Simulation summary

According to r2SCAN+rVV10, rock-salt CdTe (Fm-3m) has a mean ε2 over 800–2500 nm (interband only, no Drude term) of 0.03.
According to r2SCAN, monoclinic PtS8Ti4 (C2/m) has a mean ε2 over 800–2500 nm (interband only, no Drude term) of 23.
At the r2SCAN level, CoAu3Al6 (P3m1) shows a mean ε2 over 800–2500 nm (interband only, no Drude term) of 21.
At the r2SCAN level, tetragonal CaNi2PSi (P4/nmm) shows a mean ε2 over 800–2500 nm (interband only, no Drude term) of 25.
At the r2SCAN level, PtZnIn4 (P4/mmm) shows a mean ε2 over 800–2500 nm (interband only, no Drude term) of 35.
At the r2SCAN level, tetragonal Ni2Sc2Ti (P4/mbm) shows a mean ε2 over 800–2500 nm (interband only, no Drude term) of 37.
At the r2SCAN level, monoclinic Ni3Pt2Ta2 (C2/m) shows a mean ε2 over 800–2500 nm (interband only, no Drude term) of 25.
According to r2SCAN, orthorhombic CoGeY2 (Amm2) has a mean ε2 over 800–2500 nm (interband only, no Drude term) of 25.